crystal & space group & case & theory & result \\
\hline
tetragonal MgAg$_6$Al & P4/mmm & cadmium replacing aluminum (CdAl), substitution level 1/4 & r2SCAN+rVV10 & density of states within about 0.4 eV of the Fermi level 0.272 states/eV per atom \\
tetragonal Cu$_2$NiZnTe$_4$ & I$\bar{4}$2m & - & MS0 & density of states within about 0.4 eV of the Fermi level 0.669 states/eV per atom \\
rhombohedral Sr$_2$PtPd$_3$ & R$\bar{3}$m & - & HSE & density of states within about 0.4 eV of the Fermi level 0.283 states/eV per atom \\
CoPd7 & Fm-3m & neutral Pd vacancy (next to 12 Pd), 32-atom cell & GGA-PBEsol & density of states within about 0.4 eV of the Fermi level 1.487 states/eV per atom; spin polarisation near the Fermi level -35.83 %; net spin moment of the cell 16.86 μB; largest spin moment on one atom 2.175 μB \\